Simulation summary

According to r2SCAN+rVV10, an unsupported 8-cation-layer (011) slab cleaved from ferroelectric o-ZrO2 (Pca21) (polar axis c, with 3 × (O added as a peroxide) on each face per 38 Å² cell) (remark: not checked against measurements) has a mean bond length of peroxide O bound to 3 cations (at the polarization's positive face) of 2.26 Å and a mean Bader charge of peroxide O bound to 3 cations (at the polarization's positive face) of -0.78 e.